| formula | space group | system | method | defect formation energy [eV] |
|---|---|---|---|---|
| americium | I4/mmm | point defect $\mathrm{V_{Am}}^{0}$, 32-atom supercell, referenced to the pure elements | GGA-PBEsol | 1.42 |